First-principles data

Mg diffusion along the coincidence interface of Cu(111) with bcc Ta(110) (coincidence lattice with 14:10 surface cells, θ = 10.2°, ε(Ta) = 3.1%, -2.7%) was studied in GGA-PBEsol (remark: the same calculation in r2SCAN missed its lab check; an idealized interface), where its substitutional Mg energy relative to the most stable Mg site there equals 0.00 eV and its relative stability of the Mg_Cu–V_Cu pair (energy above the most stable Mg state there) equals 0.41 eV.

Within r²SCAN, Mg diffusion along the coincidence interface of Cu(111) with O-terminated α-quartz SiO2(0001) (matched at 4:1 surface cells, rotated by 0°, SiO2 strained by 2.8% and 2.8%) (remark: this method missed its lab check; an idealized interface; the defect probably lies lower away from the interface) is found to have a substitutional Mg energy relative to the most stable Mg site there of 1.03 eV.

Within r²SCAN, Mg diffusion along the Σ3 (111)[1-10] symmetric tilt grain boundary in bcc Mo (remark: this method missed its lab check) is found to have a substitutional Mg energy relative to the most stable Mg site there of 0.00 eV, a relative stability of the Mg_Mo–V_Mo pair (energy above the most stable Mg state there) of 0.98 eV and an energy of the Mg interstitial/interstitialcy relative to the lowest-energy Mg configuration there of 1.03 eV.